Simulation summary

formula & case & functional & remark & result \\
\hline
amorphous In-Ga-Zn oxide (In:Ga:Zn = 1:1:2) & O atom (bonded to 1 In, 1 Ga and 2 Zn; 3.09 Å from the defect) at an O vacancy (charge 0; the missing O was bonded to 2 In and 2 Zn; nearest metals Zn at 1.6 Å, In at 1.9 Å, In at 2.4 Å, Zn at 2.6 Å and Ga at 3.3 Å) & HSE06 on r²SCAN geometries & such values missed their lab check; a learned potential made the glass & nuclear quadrupole coupling constant C_Q of ¹⁷O -1.93 MHz \\
a-InGaO (In:Ga = 1:2) & Ga atom (bonded to 4 O; 2.43 Å from the defect) at an O vacancy holding two H (charge +2; as one H on metal and a hydroxyl; the missing O was bonded to 3 Ga; nearest metals Ga at 2.0 Å, Ga at 2.1 Å, Ga at 2.3 Å, Ga at 2.8 Å and Ga at 3.1 Å) & HSE06 on r²SCAN geometries & such values missed their lab check; a learned potential made the glass & ⁷¹Ga C_Q -23.5 MHz \\